| Crystal | Symmetry | Case | Functional | Remark | Result |
|---|---|---|---|---|---|
| amorphous In-Ga-Zn oxide (In:Ga:Zn = 1:1:2) | - | In atom (neighbours O at 2.06, 2.09, 2.20, 2.21, 2.28 and 2.29 Å; nearest metal Ga at 2.90 Å), defect-free, quenched sample 4 | LAK ΔSCF on r²SCAN geometries | not checked against measurements; a learned potential made the glass | core-level In 3d binding-energy shift (relative to its element's mean in the defect-free film) -0.19 eV |
| amorphous Al2O3 on amorphous In3GaZn2O8 | - | In atom (bonded to 6 O at 2.11 to 2.31 Å; 1.1 Å into the amorphous In3GaZn2O8 from the interface) in a stack | HSE06 ΔSCF | atoms' shifts narrowly missed their lab check; one small model of the interface | core-level In 3d binding-energy shift (relative to the mean line inside the amorphous In3GaZn2O8) 0.26 eV |
| a-In-Zn-O (cation ratio In:Zn = 1:5) | - | In atom (with a share of the trapped electrons; neighbours O at 2.17, 2.22 and 2.27 Å; nearest metal Zn at 2.80 Å; 4.38 Å from the defect) at interstitial H (charge -1; as a hydroxyl; nearest metals Zn at 2.4 Å, Zn at 2.4 Å, Zn at 2.6 Å, Zn at 2.8 Å and Zn at 2.9 Å) | r²SCAN ΔSCF | not checked against measurements; a learned potential made the glass; it may ionize in a larger cell; metals trap two of the electrons, and in HSE06 such forms are almost never as stable as charge +1; includes a lasting rearrangement of the glass; without the cell's charged background, about 0.2 eV higher per unit of positive charge | core-level In 3d binding-energy shift (relative to its element's mean in the defect-free film) -0.42 eV |
| low-density a-InGaZnO4 (ρ = 5.24 g/cm³) | - | In atom (with a share of the trapped electrons; neighbours O at 2.15, 2.23 and 2.40 Å; nearest metal Zn at 2.63 Å; 3.1 Å from the defect) at interstitial H (charge -1; as a hydroxyl; nearest metals Zn at 2.4 Å, Zn at 2.5 Å, Zn at 2.6 Å, In at 3.1 Å and Ga at 3.3 Å) | r²SCAN ΔSCF | not checked against measurements; a learned potential made the glass; metals trap two of the electrons, and in HSE06 such forms are almost never as stable as charge +1; includes a lasting rearrangement of the glass; without the cell's charged background, about 0.2 eV higher per unit of positive charge | core-level In 3d binding-energy shift (relative to its element's mean in the defect-free film) -0.06 eV |
| a-In–Ga–Zn–O with cation ratio In:Ga:Zn = 10:1:1 | - | In atom (neighbours O at 2.09, 2.09, 2.16, 2.18 and 2.28 Å; nearest metal In at 3.36 Å; 2.5 Å from the defect) at an O vacancy (charge +2; the missing O was bonded to 3 In; nearest metals In at 2.3 Å, In at 2.3 Å, In at 2.5 Å, In at 3.1 Å and In at 3.2 Å) | LAK ΔSCF on r²SCAN geometries | not checked against measurements; a learned potential made the glass; without the cell's charged background, about 0.2 eV higher per unit of positive charge | core-level In 3d binding-energy shift (relative to its element's mean in the defect-free film) 0.45 eV |
| a-In–Ga–Zn–O with cation ratio In:Ga:Zn = 2:1:2 | - | In atom (neighbours O at 2.06, 2.08, 2.13, 2.20 and 2.28 Å; nearest metal Zn at 3.10 Å; 2.53 Å from the defect) at interstitial H (charge +1; as a hydroxyl; nearest metals In at 2.5 Å, Zn at 2.7 Å, In at 2.8 Å, Ga at 2.9 Å and In at 3.1 Å) | r²SCAN ΔSCF | not checked against measurements; a learned potential made the glass; without the cell's charged background, about 0.2 eV higher per unit of positive charge | core-level In 3d binding-energy shift (relative to its element's mean in the defect-free film) 0.37 eV |
| amorphous HfO2 on amorphous In3GaZn2O8 | - | In atom (bonded to 5 O at 2.06 to 2.16 Å; 2.6 Å from the defect's centre; 3.2 Å into the amorphous In3GaZn2O8 from the interface) at N on O's site with added H (charge +2; 1.6 Å into the amorphous In3GaZn2O8 from the interface) in a stack | PBEsol ΔSCF on HSE06 geometries | atoms' shifts narrowly missed their lab check; one small model of the interface; includes a wider rearrangement of the stack; a lower structure may be missing | core-level In 3d binding-energy shift (relative to the same atom without the defect) 0.47 eV; initial-state part of the In 3d shift (relative to the same atom without the defect) 0.47 eV; final-state (screening) part of the In 3d shift (relative to the same atom without the defect) 0.00 eV |
| bixbyite In2O3 | - | sodium substituting for indium (Na_In), charge 0, on the In site with 6 O at 2.13 to 2.23 Å, atom: In with 5 O at 2.08 to 2.21 Å, 3.4 Å from the defect | HSE06 ΔSCF on r²SCAN geometries | such values missed their lab check, which had only other elements | core-level In 3d binding-energy shift (relative to the same site in the perfect crystal) 0.17 eV; core-level In 3d binding-energy shift (relative to the mean over In's sites in the perfect crystal) 0.19 eV |
| a-In-Zn-O (cation ratio In:Zn = 5:1) | - | In atom (with a share of the trapped electrons; neighbours O at 2.13, 2.28 and 2.31 Å; nearest metal In at 3.19 Å; 3.54 Å from the defect) at interstitial H (charge -1; as a hydroxyl; nearest metals Zn at 2.4 Å, Zn at 2.5 Å, In at 2.7 Å, In at 2.7 Å and In at 3.5 Å) | HSE06 ΔSCF on r²SCAN geometries | not checked against measurements; a learned potential made the glass; it may ionize in a larger cell; metals trap two of the electrons, and in HSE06 such forms are almost never as stable as charge +1; includes a lasting rearrangement of the glass; without the cell's charged background, about 0.2 eV higher per unit of positive charge | core-level In 3d binding-energy shift (relative to its element's mean in the defect-free film) -0.50 eV |
| a-In–Ga–Zn–O with cation ratio In:Ga:Zn = 3:1:2 | - | In atom (with a share of the trapped electrons; neighbours O at 2.13, 2.16, 2.23 and 2.34 Å; nearest metal Ga at 2.55 Å; 1.88 Å from the defect) at an O vacancy (charge 0; the missing O was bonded to 1 In, 1 Ga and 2 Zn; nearest metals Ga at 1.7 Å, In at 1.9 Å, Zn at 2.4 Å, Zn at 2.9 Å and Zn at 2.9 Å) | r²SCAN ΔSCF | not checked against measurements; a learned potential made the glass; includes a lasting rearrangement of the glass | core-level In 3d binding-energy shift (relative to its element's mean in the defect-free film) 0.03 eV |
| amorphous In-Ga-Zn oxide (In:Ga:Zn = 5:1:6) | - | In atom (with a share of the trapped electrons; neighbours O at 2.20, 2.23 and 2.25 Å; nearest metal Zn at 2.72 Å; 1.54 Å from the defect) at an O vacancy (charge 0; the missing O was bonded to 3 In and 1 Zn; nearest metals In at 1.5 Å, Zn at 1.8 Å, In at 2.3 Å, In at 2.9 Å and Zn at 3.3 Å) | LAK ΔSCF on r²SCAN geometries | not checked against measurements; a learned potential made the glass | core-level In 3d binding-energy shift (relative to its element's mean in the defect-free film) 0.01 eV |
| a-SiO2/a-InGaZnO4 stack | - | In atom (bonded to 5 O at 2.03 to 2.27 Å; 4.1 Å into the amorphous InGaZnO4 from the interface) in a stack | r²SCAN ΔSCF on HSE06 geometries | atoms' shifts narrowly missed their lab check; one small model of the interface | core-level In 3d binding-energy shift (relative to the mean line inside the amorphous InGaZnO4) 0.13 eV |
| a-In–Ga–Zn–O with cation ratio In:Ga:Zn = 4:1:1 | - | metal with a share of the trapped electrons at an O vacancy holding one H (charge -1; with two electrons trapped on metals) | LAK ΔSCF on r²SCAN geometries | not checked against measurements; a learned potential made the glass; without the cell's charged background, about 0.2 eV higher per unit of positive charge; most sites may ionize in a larger cell; some sites aren't minima in HSE06; some sites include a lasting rearrangement of the glass; most sites are probably less stable than at charge +1 | core-level In 3d binding-energy shift (relative to its element's mean in the defect-free film, mean over 13 sites where that is In) -0.33 eV; core-level In 3d binding-energy shift (relative to its element's mean in the defect-free film, lowest of 13 sites where that is In) -0.82 eV; core-level In 3d binding-energy shift (relative to its element's mean in the defect-free film, highest of 13 sites where that is In) 0.08 eV; core-level In 3d binding-energy shift (relative to its element's mean in the defect-free film, mean over the 3 sites where it's bonded to 3 O) -0.23 eV; core-level In 3d binding-energy shift (relative to its element's mean in the defect-free film, mean over the 6 sites where it's bonded to 4 O) -0.43 eV; core-level In 3d binding-energy shift (relative to its element's mean in the defect-free film, mean over the 3 sites where it's bonded to 5 O) -0.20 eV |
| amorphous In-Ga-Zn oxide (In:Ga:Zn = 1:3:2) | - | In atom (with a share of the trapped electrons; neighbours O at 2.06, 2.17, 2.24 and 2.43 Å; nearest metal Ga at 2.57 Å; 4.96 Å from the defect) at an O vacancy holding one H (charge -1; as H on metal; the missing O was bonded to 2 Ga and 1 Zn; nearest metals Zn at 1.9 Å, Ga at 2.0 Å, Ga at 2.7 Å, Ga at 3.2 Å and In at 3.4 Å) | HSE06 ΔSCF on r²SCAN geometries | not checked against measurements; a learned potential made the glass; metals trap two of the electrons, and in HSE06 such forms are almost never as stable as charge +1; without the cell's charged background, about 0.2 eV higher per unit of positive charge | core-level In 3d binding-energy shift (relative to its element's mean in the defect-free film) -0.59 eV |
| wurtzite ZnO | P63mc | In on Zn's site next to Sn on Zn's site, charge +1, atom: In with 4 O at 2.07 to 2.12 Å, part of the defect | HSE06 ΔSCF on r²SCAN geometries | such values missed their lab check, which had only other elements | core-level In 3d binding-energy shift (relative to In on Zn's site at charge +1) -0.55 eV |
| a-In–Ga–Zn–O with cation ratio In:Ga:Zn = 5:1:3 | - | In atom (neighbours O at 2.06, 2.09, 2.12, 2.19 and 2.32 Å; nearest metal In at 3.06 Å; 2.27 Å from the defect) at an O vacancy (charge +2; the missing O was bonded to 3 In; nearest metals In at 2.3 Å, In at 2.6 Å, In at 2.6 Å, Zn at 2.9 Å and In at 2.9 Å) | LAK ΔSCF on r²SCAN geometries | not checked against measurements; a learned potential made the glass; without the cell's charged background, about 0.2 eV higher per unit of positive charge | core-level In 3d binding-energy shift (relative to its element's mean in the defect-free film) 0.16 eV |
| a-In–Ga–Zn–O with cation ratio In:Ga:Zn = 2:3:1 | - | metal with a share of the trapped electrons at an O vacancy holding one H (charge -1; with two electrons trapped on metals) | r²SCAN ΔSCF | not checked against measurements; a learned potential made the glass; without the cell's charged background, about 0.2 eV higher per unit of positive charge; most sites may ionize in a larger cell; some sites include a lasting rearrangement of the glass; most sites are probably less stable than at charge +1 | core-level In 3d binding-energy shift (relative to its element's mean in the defect-free film, mean over 5 sites where that is In) -0.30 eV; core-level In 3d binding-energy shift (relative to its element's mean in the defect-free film, lowest of 5 sites where that is In) -0.70 eV; core-level In 3d binding-energy shift (relative to its element's mean in the defect-free film, highest of 5 sites where that is In) 0.21 eV |
| a-In–Ga–Zn–O with cation ratio In:Ga:Zn = 2:1:3 | - | In atom (with a share of the trapped electrons; neighbours O at 2.10, 2.17 and 2.28 Å; nearest metal Ga at 2.66 Å; 1.72 Å from the defect) at an O vacancy holding one H (charge -1; as H on metal; the missing O was bonded to 1 In, 2 Ga and 1 Zn; nearest metals Ga at 1.3 Å, In at 1.7 Å, Zn at 2.7 Å, Ga at 3.1 Å and Zn at 3.3 Å) | HSE06 ΔSCF on r²SCAN geometries | not checked against measurements; a learned potential made the glass; metals trap two of the electrons, and in HSE06 such forms are almost never as stable as charge +1; without the cell's charged background, about 0.2 eV higher per unit of positive charge | core-level In 3d binding-energy shift (relative to its element's mean in the defect-free film) -0.13 eV |
| a-In–Ga–Zn–O with cation ratio In:Ga:Zn = 3:1:1 | - | In atom (neighbours O at 2.07, 2.16, 2.17 and 2.19 Å; H at 1.85 Å; nearest metal In at 3.13 Å; 1.85 Å from the defect) at an O vacancy holding two H (charge 0; as two H on metals; the missing O was bonded to 3 In; nearest metals In at 2.0 Å, In at 2.2 Å, In at 2.5 Å, Zn at 2.6 Å and In at 3.6 Å) | LAK ΔSCF on r²SCAN geometries | not checked against measurements; a learned potential made the glass | core-level In 3d binding-energy shift (relative to its element's mean in the defect-free film) 0.46 eV |
| a-In–Ga–Zn–O with cation ratio In:Ga:Zn = 4:2:3 | - | In atom (neighbours O at 2.05, 2.16, 2.16, 2.21 and 2.38 Å; nearest metal Zn at 3.19 Å; 2.38 Å from the defect) at an O vacancy (charge +2; the missing O was bonded to 3 In and 1 Ga; nearest metals In at 2.0 Å, In at 2.4 Å, In at 2.7 Å, Ga at 2.9 Å and In at 3.2 Å) | HSE06 ΔSCF on r²SCAN geometries | not checked against measurements; a learned potential made the glass; without the cell's charged background, about 0.2 eV higher per unit of positive charge | core-level In 3d binding-energy shift (relative to its element's mean in the defect-free film) 0.54 eV |
| amorphous In-Ga-Zn oxide (In:Ga:Zn = 2:1:1) | - | In atom (neighbours O at 2.07, 2.08, 2.12, 2.21, 2.29 and 2.41 Å; nearest metal In at 3.18 Å), defect-free, quenched sample 5 | LAK ΔSCF on r²SCAN geometries | not checked against measurements; a learned potential made the glass | core-level In 3d binding-energy shift (relative to its element's mean in the defect-free film) -0.23 eV |
| a-In-Zn-O (cation ratio In:Zn = 1:2) | - | In atom (with a share of the trapped electrons; neighbours O at 2.09, 2.30 and 2.31 Å; nearest metal Zn at 2.66 Å; 1.48 Å from the defect) at an O vacancy (charge 0; the missing O was bonded to 2 In and 2 Zn; nearest metals In at 1.5 Å, Zn at 1.9 Å, In at 2.6 Å, Zn at 3.0 Å and Zn at 3.0 Å) | LAK ΔSCF on r²SCAN geometries | not checked against measurements; a learned potential made the glass | core-level In 3d binding-energy shift (relative to its element's mean in the defect-free film) 0.15 eV |
| a-In-Ga-O (cation ratio In:Ga = 3:1) | - | In atom (with a share of the trapped electrons; neighbours O at 2.20, 2.22, 2.32 and 2.45 Å; nearest metal In at 3.05 Å; 3.1 Å from the defect) at interstitial H (charge -1; as a hydroxyl; nearest metals In at 2.6 Å, Ga at 2.6 Å, In at 2.8 Å, In at 2.8 Å and In at 3.1 Å) | HSE06 ΔSCF on r²SCAN geometries | not checked against measurements; a learned potential made the glass; it may ionize in a larger cell; metals trap two of the electrons, and in HSE06 such forms are almost never as stable as charge +1; includes a lasting rearrangement of the glass; without the cell's charged background, about 0.2 eV higher per unit of positive charge | core-level In 3d binding-energy shift (relative to its element's mean in the defect-free film) -0.85 eV |
| amorphous In-Ga-Zn oxide (In:Ga:Zn = 1:3:6) | - | random atom, defect-free | r²SCAN ΔSCF | not checked against measurements; a learned potential made the glass | core-level In 3d binding-energy shift (relative to its element's mean in the defect-free film, highest of 8 sites) 0.42 eV; scatter (1σ) of the core-level In 3d binding-energy shift (over 8 sites) 0.21 eV; core-level In 3d binding-energy shift (relative to its element's mean in the defect-free film, mean over the 3 sites where it's bonded to 5 O) 0.11 eV; core-level In 3d binding-energy shift (relative to its element's mean in the defect-free film, mean over the 5 sites where it's bonded to 6 O) 0.08 eV; core-level O 1s binding-energy shift (relative to its element's mean in the defect-free film, mean over 32 sites) -0.01 eV; core-level O 1s binding-energy shift (relative to its element's mean in the defect-free film, lowest of 32 sites) -0.91 eV |